Calculated properties

Task: estimate the GGA-PBEsol result for SrTiO3 (strontium titanate) (R-3, #148).
Answer: wavenumber of the lowest-lying optical phonon at the Brillouin zone centre (negative if imaginary) 134.9 1/cm

Q: What does PET-MAD-S 1.6 (machine-learned potential) give for WNbCSn (P-3m1, #164)?
A: The wavenumber of the lowest-lying optical phonon at the Brillouin zone centre (negative if imaginary) is 55.97 1/cm.

Q: What does GGA-PBEsol give for Sn2GeSi7 (Imm2, #44)?
A: The wavenumber of the lowest-lying optical phonon at the Brillouin zone centre (negative if imaginary) is 52.58 1/cm, the average lattice thermal conductivity at 300 K is 27.27 W/mK and the κl,avg (300 K, no isotope scattering) is 29.46 W/mK.

Q: What does HSE give for Sc2HfO2 (Immm) (on the lattice of Sc2HfN2)?
A: The wavenumber of the lowest-lying optical phonon at the Brillouin zone centre (negative if imaginary) is 107.7 1/cm.

Task: estimate the r²SCAN result for HfZr2Ni (P4/mmm, #123).
Answer: wavenumber of the lowest-lying optical phonon at the Brillouin zone centre (negative if imaginary) 100.6 1/cm

Task: estimate the HSE result for In3GaSeS3 (Pm) (-1% biaxial strain in the (001) plane).
Answer: wavenumber of the lowest-lying optical phonon at the Brillouin zone centre (negative if imaginary) 44.26 1/cm

Task: estimate the HSE result for WRu3 (P63/mmc).
Answer: wavenumber of the lowest-lying optical phonon at the Brillouin zone centre (negative if imaginary) 72.24 1/cm

Q: What does HSE give for BaSrPdGa (R3m, #160) (at 2 GPa)?
A: The wavenumber of the lowest-lying optical phonon at the Brillouin zone centre (negative if imaginary) is 55.25 1/cm.